First-principles data

DFT-LDA predicts that Sr2MnO3 (Immm) (on the lattice of Sr2CuO3) has a density of states within about 0.2 eV of the Fermi level of 0.196 states/eV per atom, a spin polarisation near the Fermi level of -23.25 % and a largest spin moment on one atom of 3.025 μB.